First-principles data

PBEsol run on Al2AsSb in Pmn2_1, orthorhombic finished: volume = 25.8 Å^3/atom
PBEsol run on Zr4Pt3NiGe4 in R3m (remark: doubtful) finished: κ_L along the c axis at 300 K = 6.919 W m⁻¹ K⁻¹
r2SCAN run on RaSrSTe in R3m, rhombohedral, uniaxial strain ε = +2% along [0001] finished: wavenumber of the lowest-lying optical phonon at the Brillouin zone centre (negative if imaginary) = 65.19 cm^-1, average ε_∞ = 4.876, n_avg (long-wavelength limit, mean over directions) = 2.208, n_e − n_o = 0.013
rVV10 run on Sr2MnI6 in P-31m finished: elastic tensor component C44 = 4.59 GPa, maximum site-projected spin moment = 4.551 Bohr magnetons, ν (Hill average) = 0.309
r2SCAN run on MgZr2O5 in Cmcm, orthorhombic (remark: doubtful) finished: hole effective mass (harmonic mean over directions) = 1.206 mₑ
mBEEF run on TiIr2Al in Fm-3m finished: volume = 14.0 Å^3/atom
r2SCAN run on MgYPdGa in F-43m finished: formation energy = -0.67 eV per atom
PBEsol run on Ba3Sr in I4/mmm, tetragonal finished: phonon-limited basal-plane resistivity at 300 K = 77.39 μΩ-cm, c-axis electron-phonon resistivity at 300 K = 74.27 μΩ-cm, electron-phonon coupling strength λ = 0.344, electronic mean free path ℓ at 300 K = 4.592 nm
HSE06 run on SnSi2Ge3 in P3m1, trigonal, under biaxial strain of -0.5% in the (0001) plane (remark: doubtful) finished: computed lowest direct band-gap energy E_dir = 0.332 eV
r²SCAN+rVV10 run on W3Si2Ge4 in C2, monoclinic finished: formation energy = 0.06 eV per atom
r2SCAN run on Ge4C in R3m, rhombohedral, +3% biaxial strain parallel to (0001), zero out-of-plane strain finished: average nearest-neighbor distance ⟨d_NN⟩ = 2.216 Å, d_min(Ge–first shell) = 1.993 Å, maximum first-shell bond length around germanium = 2.474 Å
PBEsol run on Cd3Zn4Te7 in R3m, rhombohedral finished: effective mass of electrons = 0.07 mₑ
N12 run on MgV4GaC2 in P-6m2 finished: volume = 12.2 Å^3/atom
r²SCAN+rVV10 run on ZrSnSe4 in C2/m, monoclinic, at the lattice parameters of ZrTiSe4 finished: average nearest-neighbor distance ⟨d_NN⟩ = 2.665 Å, mean bond length between the Sn site and its 6 nearest neighbours = 2.682 Å
MACE-MPA-0 (machine-learned potential) run on MgSnPAs in R3m, rhombohedral (remark: without LO-TO splitting) finished: highest Γ-point phonon frequency = 363 cm^-1
LDA run on Ca2V2O7 in C2/m finished: volume = 14.1 Å^3/atom